| Formula | Space group | Case | Functional | out-of-plane strain ε_⊥ for the (0001) orientation [%] |
|---|---|---|---|---|
| CoGeNi₃Si₃ | R3 | -1.5% isotropic strain within the (0001) plane | r2SCAN | 1.492 |
| As₂Ga₂S₃Te₃ | R3m | -0.5% isotropic strain within the (0001) plane | r2SCAN+rVV10 | 0.577 |
| Mn₃Se₆V | R3̄ | +1.6% isotropic strain within the (0001) plane | r2SCAN | -1.315 |
| CdHg3Zn3Te7 | R3m | -1.2% biaxial strain in the (0001) plane | r2SCAN | 0.846 |